Simulation summary

We ran PBEsol on HSE06 geometries on the complex formed by a Ti substitutional on Hf and a Zr substitutional on Hf in o-HfO₂ (Pca2₁) (charge -2, spin 1, about C1 symmetry, nucleus: Ti with 7 O at 2.15 to 2.40 Å, part of the defect and with the most spin) (remark: the electron may be partly the host's own) and found that its ∫(ρ↑ − ρ↓) dV over the atom's Voronoi cell is 1.441 electrons.
We ran DD-PBE0 on HSE06 geometries on the complex formed by a Sc substitutional on Si and a C vacancy defect in 4H-SiC (4H polytype, charge 0, spin 1/2, on the hexagonal site of C and the quasi-cubic site of Si, about Cs symmetry, nucleus: Si with 3 C at 1.85 to 1.90 Å, 3.23 Å from the atom with the most spin, mean of 2 alike) and found that its ∫(ρ↑ − ρ↓) dV over the atom's Voronoi cell is 0.078 electrons.